r2SCAN+rVV10 predicts that iPrOH adsorbed on bare Mo(110) (associative (non-dissociative) adsorption at 0.89 nm⁻²) has a shortest bond from adsorbate O to surface Mo of 2.35 Å, a largest change in C-O bond length on adsorption of 0.058 Å, a largest change in O-H bond length on adsorption of 0.013 Å and a largest change in C-C bond length on adsorption of -0.012 Å.